Simulation summary

crystal & space group & case & functional & remark & result \\
\hline
La4ThN5 & I4/m & - & r2SCAN & - & shear modulus μ 72 GPa; tensile modulus 184 GPa \\
C$_6$O$_2$F$_4$ & #14 & - & r2SCAN+rVV10 & - & depth of the in-gap state of the self-trapped hole 0.68 eV; energy gain upon hole self-trapping 0.293 eV \\
dysprosium bismuth bromide (DyBiBr$_6$) & #146 & ion: Br, by: vacancy, directions: 1 & a search for hops corrected in HSE06 (with a learned potential, which alone relaxed some or all structures) & here with no correction for the supercell's size & Br vacancy migration barrier along the lowest-energy path (HSE06) 0.678 eV \\
ordered KBr$_{0.8}$Cl$_{0.2}$ & #87 & - & r2SCAN+rVV10 & - & enthalpy of formation -2.04 eV/atom \\
Fe$_2$PrGeC & #63 & - & r2SCAN & - & shear modulus μ 69 GPa; tensile modulus 172 GPa \\
magnesium zinc sulfide (Mg$_2$ZnS$_3$) & #9 & - & HSE06 & - & calculated E$_g$ (direct) 4.14 eV \\
YRhSn intermetallic & #189 & - & r2SCAN & - & shear modulus μ 45 GPa; tensile modulus 119 GPa \\
copper mercury selenide (Cu$_2$HgSe$_3$) & #9 & - & r2SCAN+rVV10 & - & enthalpy of formation -0.17 eV/atom \\
ordered Ga$_{0.25}$Al$_{0.75}$N & #8 & - & r2SCAN & - & net magnetic moment μ 0.00 Bohr magnetons per atom \\
Ag2GaAlTe4 & I-4 & (101) surface & r2SCAN+rVV10 & - & E$_{surf}$ 0.43 J/m2 \\
zinc hafnium oxide (Zn$_2$HfO$_4$) & #12 & - & HSE06 & - & calculated E$_g$ (direct) 4.56 eV; calculated energy gap including spin-orbit interaction 4.55 eV \\
Sb$_3$Te$_2$Se$_2$ & #12 & - & r2SCAN+rVV10 & - & incompressibility 34 GPa \\